DFT results

crystal, symmetry, method, result
Sr2Cu2TeSF2, P4mm, r2SCAN + spin-orbit coupling, valence spin splitting 0.00 meV; valence spin splitting coefficient α 0.07 eV Å; conduction spin splitting 0.00 meV
K3Tl4InBr8, "R-3m, #166", r2SCAN + spin-orbit coupling, valence spin splitting 0.00 meV; valence spin splitting coefficient α 0.00 eV Å; conduction spin splitting 0.00 meV; conduction spin splitting coefficient α 0.00 eV Å
ordered Hf0.875Zr0.125O2, "I-4m2, #119", r2SCAN + spin-orbit coupling, valence spin splitting 0.00 meV; conduction spin splitting 0.00 meV
cubic double perovskite Ba2ZnUO6, -, r2SCAN + spin-orbit coupling, valence spin splitting 0.00 meV; valence spin splitting coefficient α 0.00 eV Å; conduction spin splitting 0.00 meV; conduction spin splitting coefficient α 0.00 eV Å
YSbSe3, "R-3, #148", r2SCAN + spin-orbit coupling, valence spin splitting 0.00 meV; valence spin splitting coefficient α 0.00 eV Å; conduction spin splitting 0.00 meV; conduction spin splitting coefficient α 0.00 eV Å
Rb2KInF6, "P21/c, #14", r2SCAN + spin-orbit coupling, valence spin splitting 0.00 meV; valence spin splitting coefficient α 0.00 eV Å; conduction spin splitting 0.00 meV; conduction spin splitting coefficient α 0.00 eV Å
X1-La2SiO5, -, r2SCAN + spin-orbit coupling, valence spin splitting 0.00 meV; valence spin splitting coefficient α 0.00 eV Å; conduction spin splitting 0.00 meV; conduction spin splitting coefficient α 0.00 eV Å
SrHAsO4, "P2/c, #13", r2SCAN + spin-orbit coupling, valence spin splitting 0.00 meV; valence spin splitting coefficient α 0.00 eV Å; conduction spin splitting 0.00 meV; conduction spin splitting coefficient α 0.00 eV Å
Rb2Sn(OH)6, "R-3, #148", r2SCAN + spin-orbit coupling, valence spin splitting 0.00 meV; valence spin splitting coefficient α 0.00 eV Å; conduction spin splitting 0.00 meV; conduction spin splitting coefficient α 0.00 eV Å
C6H2K2N2O4, Pnma, r2SCAN + spin-orbit coupling, valence spin splitting 0.00 meV; valence spin splitting coefficient α 0.00 eV Å; conduction spin splitting 0.00 meV; conduction spin splitting coefficient α 0.00 eV Å
BiSF, Pnma, r2SCAN + spin-orbit coupling, valence spin splitting 0.00 meV; valence spin splitting coefficient α 0.00 eV Å; conduction spin splitting 0.00 meV; conduction spin splitting coefficient α 0.00 eV Å
C28H32NiP2S2, "P-1, #2", r2SCAN + spin-orbit coupling, valence spin splitting 0.00 meV; valence spin splitting coefficient α 0.00 eV Å; conduction spin splitting 0.00 meV; conduction spin splitting coefficient α 0.00 eV Å
Cs2(H3PO4)(SeO4), "P21/c, #14", r2SCAN + spin-orbit coupling, valence spin splitting 0.00 meV; valence spin splitting coefficient α 0.00 eV Å; conduction spin splitting 0.00 meV; conduction spin splitting coefficient α 0.00 eV Å
LaAlF6, "R-3m, #166", r2SCAN + spin-orbit coupling, valence spin splitting 0.00 meV; valence spin splitting coefficient α 0.00 eV Å; conduction spin splitting 0.00 meV; conduction spin splitting coefficient α 0.00 eV Å
C18H18O6Zn, "C2, #5", r2SCAN + spin-orbit coupling, valence spin splitting 0.00 meV; conduction spin splitting 0.00 meV
RbAu3S2, "P-3m1, #164", r2SCAN + spin-orbit coupling, valence spin splitting 0.00 meV; valence spin splitting coefficient α 0.00 eV Å; conduction spin splitting 0.00 meV; conduction spin splitting coefficient α 0.00 eV Å
LiVCoGa, "F-43m, #216", r2SCAN + spin-orbit coupling, valence spin splitting 37 meV; conduction spin splitting 0.00 meV
Sr2CaWN4, Pmn21, r2SCAN + spin-orbit coupling, valence spin splitting 0.00 meV; conduction spin splitting 1 meV
K2AgCaBr5, "Cmc21, #36", r2SCAN + spin-orbit coupling, valence spin splitting 6 meV; valence spin splitting coefficient α 0.16 eV Å; conduction spin splitting 0.00 meV
Ca2SI2, "R-3m, #166", r2SCAN + spin-orbit coupling, valence spin splitting 0.00 meV; valence spin splitting coefficient α 0.00 eV Å; conduction spin splitting 0.00 meV; conduction spin splitting coefficient α 0.00 eV Å
monazite-type LaAsO4, P21/c, r2SCAN + spin-orbit coupling, valence spin splitting 0.00 meV; valence spin splitting coefficient α 0.00 eV Å; conduction spin splitting 0.00 meV; conduction spin splitting coefficient α 0.00 eV Å
SrCeP2, R-3m, r2SCAN + spin-orbit coupling, valence spin splitting 0.00 meV; valence spin splitting coefficient α 0.00 eV Å; conduction spin splitting 0.00 meV; conduction spin splitting coefficient α 0.00 eV Å
CaSnSe2, P4/nmm, r2SCAN + spin-orbit coupling, valence spin splitting 0.00 meV; valence spin splitting coefficient α 0.00 eV Å; conduction spin splitting 0.00 meV; conduction spin splitting coefficient α 0.00 eV Å
Fr2Zn3F8, C2/m, r2SCAN + spin-orbit coupling, valence spin splitting 0.00 meV; valence spin splitting coefficient α 0.00 eV Å; conduction spin splitting 0.00 meV; conduction spin splitting coefficient α 0.00 eV Å
Ga2Se2S, Cc, r2SCAN + spin-orbit coupling, valence spin splitting 9 meV; valence spin splitting coefficient α 0.20 eV Å; conduction spin splitting 0.00 meV; conduction spin splitting coefficient α 0.16 eV Å
ZnSn2O2(PO4)2, "Fdd2, #43", r2SCAN + spin-orbit coupling, valence spin splitting 1 meV; conduction spin splitting 0.00 meV
SrPdF6, "R-3m, #166", r2SCAN + spin-orbit coupling, valence spin splitting 0.00 meV; valence spin splitting coefficient α 0.00 eV Å; conduction spin splitting 0.00 meV; conduction spin splitting coefficient α 0.00 eV Å
Cs2SnIBr5, I4mm, r2SCAN + spin-orbit coupling, valence spin splitting 0.00 meV; valence spin splitting coefficient α 0.05 eV Å; conduction spin splitting 0.00 meV; conduction spin splitting coefficient α 0.11 eV Å
LaInO3, "P63/mmc, #194", r2SCAN + spin-orbit coupling, valence spin splitting 0.00 meV; valence spin splitting coefficient α 0.00 eV Å; conduction spin splitting 0.00 meV; conduction spin splitting coefficient α 0.00 eV Å
AuInSe2, "P42/m, #84", r2SCAN + spin-orbit coupling, valence spin splitting 0.00 meV; valence spin splitting coefficient α 0.00 eV Å; conduction spin splitting 0.00 meV; conduction spin splitting coefficient α 0.00 eV Å
C10H14N4O4S, "Fdd2, #43", r2SCAN + spin-orbit coupling, valence spin splitting 0.00 meV; conduction spin splitting 0.00 meV
K4HgBi2, "R-3m, #166", r2SCAN + spin-orbit coupling, valence spin splitting 0.00 meV; valence spin splitting coefficient α 0.00 eV Å; conduction spin splitting 0.00 meV; conduction spin splitting coefficient α 0.00 eV Å